First-principles data

## ordered Hf0.25Zr0.75Se2 [P-3m1], +0.5% biaxial strain parallel to (0001)
LDA results
V/N: 23.8 Å3/atom